First-principles data

r2SCAN predicts that Ni2AgCu2Al5 (C2/m) (+2.4% biaxial strain in the (010) plane) has an electronic DOS in a window of about ±0.2 eV centered on the Fermi energy of 0.285 states/eV per atom and a mean in-plane stress (negative in compression) of 5.226 GPa.
PBEsol gives HfTaNbN3 (P3m1) an electronic DOS in a window of about ±0.2 eV centered on the Fermi energy of 0.404 states/eV per atom.
PBEsol gives Zr3In2Ga (P4/mmm) (uniaxial strain ε = -0.75% along [100]) an electronic DOS in a window of about ±0.2 eV centered on the Fermi energy of 0.726 states/eV per atom, an E_strain of 0.567 meV/atom and a uniaxial stress (tension positive) of -1.023 GPa.
TM gives NiAuIn4 (P4/mmm) an electronic DOS in a window of about ±0.2 eV centered on the Fermi energy of 0.352 states/eV per atom.
PBEsol gives Ni4InSn2Sb (Pmm2) an electronic DOS in a window of about ±0.2 eV centered on the Fermi energy of 0.516 states/eV per atom, a Hill shear modulus of 46.90 GPa, a Hill-averaged Young's modulus of 125.1 GPa, an isotropic Poisson ratio (VRH) of 0.333, an isotropic aggregate V_P of 4.513 km s⁻¹ and a transverse acoustic velocity v_T in polycrystalline form of 2.256 km s⁻¹.
SCAN+rVV10 predicts that Ti3Pt2Cu2Al (Pmm2) has an electronic DOS in a window of about ±0.2 eV centered on the Fermi energy of 0.756 states/eV per atom.
r2SCAN predicts that Cu2Al5 (I4/mmm) (-0.75% biaxial strain in the (100) plane) has an electronic DOS in a window of about ±0.2 eV centered on the Fermi energy of 0.340 states/eV per atom, an E_strain of 1.068 meV/atom and a mean in-plane stress (negative in compression) of -1.480 GPa.
BEEF-vdW gives Au6ZnGa (Cmmm) (strained +2.25% in shear between [010] and [100]) an electronic DOS in a window of about ±0.2 eV centered on the Fermi energy of 0.308 states/eV per atom, an E_strain of 0.852 meV/atom and a stress in shear of 0.640 GPa.
MS2 predicts that PbHgSe2 (P4/mmm) has an electronic DOS in a window of about ±0.2 eV centered on the Fermi energy of 0.254 states/eV per atom and a mean carrier speed at the Fermi energy of 6.376 10⁵ m/s.
optB86b-vdW gives IrCuZn6 (Pmm2) an electronic DOS in a window of about ±0.2 eV centered on the Fermi energy of 0.299 states/eV per atom.
r2SCAN-L gives VCrMnGe (F-43m) (remark: doubtful) an electronic DOS in a window of about ±0.2 eV centered on the Fermi energy of 0.646 states/eV per atom, a mean carrier speed at the Fermi energy of 2.178 10⁵ m/s, a spin polarization near E_F of -94.80 % and a largest on-site spin moment of 1.572 Bohr magnetons.
LDA gives ErMg2La (Fm-3m) (remark: doubtful) an electronic DOS in a window of about ±0.2 eV centered on the Fermi energy of 3.793 states/eV per atom, a mean carrier speed at the Fermi energy of 0.912 10⁵ m/s and a spin polarization near E_F of -70.85 %.
HSE06 gives Zr2W2N3 (C2/m) (uniaxial strain ε = -1.6% along [100]) an electronic DOS in a window of about ±0.2 eV centered on the Fermi energy of 0.180 states/eV per atom, an E_strain of 3.107 meV/atom and a uniaxial stress (tension positive) of -5.369 GPa.
TM predicts that MgSc2Fe (P4/mmm) (-2% biaxial strain in the (001) plane) (remark: doubtful) has an electronic DOS in a window of about ±0.2 eV centered on the Fermi energy of 0.388 states/eV per atom and a mean carrier speed at the Fermi energy of 3.357 10⁵ m/s.
BEEF-vdW gives CrPd5Cu2 (I4/mmm) (lattice parameters set to CrNi5Cu2 values) an electronic DOS in a window of about ±0.2 eV centered on the Fermi energy of 0.671 states/eV per atom, a spin polarization near E_F of 36.61 % and a largest on-site spin moment of 2.342 Bohr magnetons.
HSE06 gives Fe3Pt2 (P63/mmc) an electronic DOS in a window of about ±0.2 eV centered on the Fermi energy of 0.358 states/eV per atom, a spin polarization near E_F of -62.17 % and a largest on-site spin moment of 3.626 Bohr magnetons.
LDA predicts that MnP-type NiGe (biaxially strained by +1% in the (001) plane) has an electronic DOS in a window of about ±0.2 eV centered on the Fermi energy of 0.288 states/eV per atom.
OFR2 gives CaCu2Ga (R-3m) (lattice parameters set to CaCu2Al values) an electronic DOS in a window of about ±0.2 eV centered on the Fermi energy of 0.410 states/eV per atom and a mean carrier speed at the Fermi energy of 7.392 10⁵ m/s.
r2SCAN gives Co2Pt2Ni3 (C2/m) (uniaxial strain ε = +1.6% along [010]) an electronic DOS in a window of about ±0.2 eV centered on the Fermi energy of 0.807 states/eV per atom, a spin polarization near E_F of -65.08 %, a largest on-site spin moment of 2.092 Bohr magnetons, an E_strain of 1.316 meV/atom and a uniaxial stress (tension positive) of 2.288 GPa.
vdW-DF predicts that Co2PtNi (Pmma) (pressure: 8 GPa) has an electronic DOS in a window of about ±0.2 eV centered on the Fermi energy of 1.061 states/eV per atom, a spin polarization near E_F of -49.54 % and a largest on-site spin moment of 1.676 Bohr magnetons.
LAK gives Ru3Cu (Pmm2) an electronic DOS in a window of about ±0.2 eV centered on the Fermi energy of 1.159 states/eV per atom and a mean carrier speed at the Fermi energy of 2.981 10⁵ m/s.
PBEsol predicts that Co3Pt3Cu (Cm) (+6.75% shear strain between [001] and [010]) has an electronic DOS in a window of about ±0.2 eV centered on the Fermi energy of 0.997 states/eV per atom, a spin polarization near E_F of -60.84 %, a largest on-site spin moment of 1.861 Bohr magnetons, an E_strain of 23.62 meV/atom and a stress in shear of 8.677 GPa.
PBEsol predicts that Hf2Nb2C3 (C2/m) has an electronic DOS in a window of about ±0.2 eV centered on the Fermi energy of 0.301 states/eV per atom.
LDA gives Sc4CdCu2Zn (R-3m) (biaxially strained by +1.5% in the (0001) plane) an electronic DOS in a window of about ±0.2 eV centered on the Fermi energy of 0.960 states/eV per atom.